Calculated properties

According to G0W0@ωB97X-D3(BJ)//ωB97X-D3(BJ), gaseous WF5(NiPr2) (name: (diisopropylamido)pentafluorotungsten) (remark: not checked against measurements) has a binding energy of occupied level 25, counted from the highest, with levels of like energy grouped of 19.3 eV, a binding energy of occupied level 26, counted from the highest, with levels of like energy grouped of 20.7 eV, a binding energy of occupied level 27, counted from the highest, with levels of like energy grouped of 23.0 eV, a binding energy of occupied level 28, counted from the highest, with levels of like energy grouped of 24.1 eV, a binding energy of occupied level 29, counted from the highest, with levels of like energy grouped of 25.8 eV and a binding energy of occupied level 30, counted from the highest, with levels of like energy grouped of 28.7 eV.
According to G0W0@ωB97X-D3(BJ)//ωB97X-D3(BJ), gaseous SnCl2(NEt2) (name: dichloro(diethylamido)tin) (remark: not checked against measurements) has a binding energy of occupied level 25, counted from the highest, with levels of like energy grouped of 23.7 eV, a binding energy of occupied level 26, counted from the highest, with levels of like energy grouped of 25.4 eV, a binding energy of occupied level 27, counted from the highest, with levels of like energy grouped of 28.7 eV and a binding energy of occupied level 28, counted from the highest, with levels of like energy grouped of 29.7 eV.